Simulation summary

formula & case & theory & Re self-force constant along the softest principal axis [eV/Å²] & middle eigenvalue of the on-site force-constant matrix of Re [eV/Å²] & on-site force constant of Re along the stiffest direction [eV/Å²] \\
\hline
hexagonal gallium mononitride & gallium-site rhenium ($\mathrm{Re_{Ga}}$), q = +2, 2 unpaired spins & DFT (r2SCAN) & 26.9 & 31.4 & 31.4 \\